{"formula": "Ta₂Ru₂C₃", "sg": "#2", "xc": "r2SCAN", "calculated band gap [eV]": 0.0}
{"formula": "Al₃In₂P₃Sb₂", "sg": "#160", "xc": "PET-OMAD-S (machine-learned potential)", "lowest optical phonon at the zone centre (negative if imaginary) [cm⁻¹]": 31.78}
{"formula": "Nb₂Mg₃O₈", "sg": "#12", "case": "O-site F (FO) (next to 1 Nb), 1 in every 16 substituted", "xc": "PBEsol", "net spin moment of the cell [μB]": 1}
{"formula": "(010)-oriented Al₂Mn surface", "sg": "#70", "case": "thickness t = 5.9 Å", "xc": "PET-OMat-S (machine-learned potential)", "surface energy [J/m²]": 1.9}